DFT results

Compound  Functional  Remark  Result
MoCl$_3$ adsorbate on Mo(111)  rev-vdW-DF2  some starts fell apart, so it may be short-lived  change in zero-point vibrational energy (ZPVE) upon adsorption 0.03 eV; q$_{ads}$ (Bader) -1.12 e; adsorption-induced work function shift Δφ for a surface area of 1.2 nm² per adsorbate 0.62 eV; highest adsorbate normal-mode frequency (harmonic approximation) 293 cm⁻¹
Si3H8 adsorbed on Si-terminated tetragonal MoSi2(112)  rev-vdW-DF2  -  change in zero-point vibrational energy (ZPVE) upon adsorption 0.01 eV; q$_{ads}$ (Bader) -0.06 e; adsorption-induced work function shift Δφ for a surface area of 1.24 nm² per adsorbate -0.05 eV; highest adsorbate normal-mode frequency (harmonic approximation) 2147 cm⁻¹
O$_2$ adsorbate on Ru(10$\bar{1}$1)  rev-vdW-DF2  some starts fell apart, so it may be short-lived  change in zero-point vibrational energy (ZPVE) upon adsorption 0.03 eV; q$_{ads}$ (Bader) -0.76 e; adsorption-induced work function shift Δφ for a surface area of 0.93 nm² per adsorbate 0.34 eV; highest adsorbate normal-mode frequency (harmonic approximation) 638 cm⁻¹
TiF$_3$ on the Si-terminated C49-TiSi$_2$(021) surface (a < c < b)  rev-vdW-DF2  the surface itself rearranges  change in zero-point vibrational energy (ZPVE) upon adsorption 0.05 eV; q$_{ads}$ (Bader) -0.30 e; adsorption-induced work function shift Δφ for a surface area of 1.36 nm² per adsorbate 0.24 eV; highest adsorbate normal-mode frequency (harmonic approximation) 695 cm⁻¹
Al(CH3)Cl2 adsorbed on Al/Ni-terminated NiAl(110)  rev-vdW-DF2  -  change in zero-point vibrational energy (ZPVE) upon adsorption 0.01 eV; q$_{ads}$ (Bader) -0.26 e; adsorption-induced work function shift Δφ for a surface area of 0.94 nm² per adsorbate 0.17 eV; highest adsorbate normal-mode frequency (harmonic approximation) 3007 cm⁻¹
PH$_3$* on Si-terminated IrSi(011) (setting with b < a < c)  rev-vdW-DF2  -  change in zero-point vibrational energy (ZPVE) upon adsorption 0.12 eV; q$_{ads}$ (Bader) 0.28 e; adsorption-induced work function shift Δφ for a surface area of 1.57 nm² per adsorbate -0.40 eV; highest adsorbate normal-mode frequency (harmonic approximation) 2346 cm⁻¹
C$_6$H$_6$ adsorbate on Rh(211)  rev-vdW-DF2  -  change in zero-point vibrational energy (ZPVE) upon adsorption -0.01 eV; q$_{ads}$ (Bader) -0.12 e; adsorption-induced work function shift Δφ for a surface area of 1.07 nm² per adsorbate -0.78 eV; highest adsorbate normal-mode frequency (harmonic approximation) 3082 cm⁻¹